Computed values

We ran Meep, on r2SCAN with the gap of HSE06 on cubic Y2Pt2O7 in Fd-3m, cubic (gap: HSE06, wavelength: 276, period: 100, width: 30, height: 150) and found that its wire-grid polarizer extinction ratio at 276 nm is 8.0 dB and its TM transmittance of the wire-grid polarizer at 276 nm is 77 %.